First-principles data

Al3Nb4 (space group #191) was studied in DFT-r2SCAN, where its density of states within about 0.2 eV of the Fermi level equals 0.847 states/eV per atom.

Within DFT-PBEsol, hcp Ga (space group #194) is found to have a density of states within about 0.2 eV of the Fermi level of 0.386 states/eV per atom, a mean Fermi velocity of 16.06 10⁵ m/s, a Drude plasma energy (mean over directions) of 12.70 eV, a Drude plasma energy (in the basal plane) of 12.64 eV, a Drude plasma energy (along c) of 12.82 eV and a resistivity times mean free path, ρλ (mean over directions) of 5.180 10⁻¹⁶ Ω m².

Within OFR2, anti-CdI2-type OTi2 (+1% uniaxial strain along [1-100]) is found to have a density of states within about 0.2 eV of the Fermi level of 0.340 states/eV per atom, a mean Fermi velocity of 4.044 10⁵ m/s, an energy relative to the unstrained cell of 1.410 meV/atom and a uniaxial stress, positive in tension of 2.866 GPa.

Within DFT (LDA), VW (space group #67) (on the lattice of TaW) is found to have a density of states within about 0.2 eV of the Fermi level of 1.045 states/eV per atom and a mean Fermi velocity of 3.832 10⁵ m/s.

Within DFT (LDA), ZrTiTe4 (space group C2/m) (at 2 GPa) is found to have a density of states within about 0.2 eV of the Fermi level of 0.405 states/eV per atom.

CaAuAl4Ge2 (space group R-3m) was studied in DFT-PBEsol, where its density of states within about 0.2 eV of the Fermi level equals 0.166 states/eV per atom, its shear modulus (Hill average) equals 44.27 GPa, its Young's modulus (Hill average) equals 110.5 GPa, its elastic constant C11 equals 149.6 GPa, its elastic constant C12 equals 49.80 GPa and its elastic constant C13 equals 38.04 GPa.

AuZr7 (space group #123) (on the lattice of Nb7Au) was studied in DFT (LDA), where its density of states within about 0.2 eV of the Fermi level equals 0.907 states/eV per atom.

Within HISS, MgPt2W (space group #123) is found to have a density of states within about 0.2 eV of the Fermi level of 0.406 states/eV per atom.

Within r2SCAN+SOC, IrNbTa2 (space group #131) is found to have a density of states within about 0.2 eV of the Fermi level of 0.429 states/eV per atom.

Within SCAN, Mo4ScTa (space group #216) is found to have a density of states within about 0.2 eV of the Fermi level of 0.471 states/eV per atom.

Within DFT-r2SCAN, Ba2Bi3 (space group #71) (-1% biaxial strain in the (001) plane) is found to have a density of states within about 0.2 eV of the Fermi level of 0.410 states/eV per atom, an energy relative to the unstrained cell of 2.042 meV/atom and a mean in-plane stress, positive in tension of -0.868 GPa.

InNY3 (space group #221) (+1.5% biaxial strain in the (001) plane) was studied in AM05, where its density of states within about 0.2 eV of the Fermi level equals 0.394 states/eV per atom, its energy relative to the unstrained cell equals 6.179 meV/atom and its mean in-plane stress, positive in tension equals 2.916 GPa.

Within r2SCAN+rVV10, Ag2CuSbTe4 (space group I-42m) (+2% uniaxial strain along [100]) is found to have a density of states within about 0.2 eV of the Fermi level of 0.348 states/eV per atom, an energy relative to the unstrained cell of 0.893 meV/atom and a uniaxial stress, positive in tension of 0.472 GPa.

Within DFT-r2SCAN, SrAuP (space group P-6m2) is found to have a density of states within about 0.2 eV of the Fermi level of 0.236 states/eV per atom, a mean Fermi velocity of 3.951 10⁵ m/s, a shear modulus (Hill average) of 39.44 GPa, a Young's modulus (Hill average) of 99.98 GPa, an elastic constant C11 of 153.1 GPa and an elastic constant C12 of 63.33 GPa.

CoGaMn2 (space group #216) (+3.6% biaxial strain in the (001) plane) was studied in mBEEF, where its density of states within about 0.2 eV of the Fermi level equals 0.377 states/eV per atom, its mean Fermi velocity equals 4.617 10⁵ m/s, its spin polarisation near the Fermi level equals 21.07 %, its largest spin moment on one atom equals 3.639 μB, its energy relative to the unstrained cell equals 7.241 meV/atom and its mean in-plane stress, positive in tension equals 2.713 GPa.

Ag5InO4 (space group #10) was studied in DFT-PBEsol, where its density of states within about 0.2 eV of the Fermi level equals 0.401 states/eV per atom.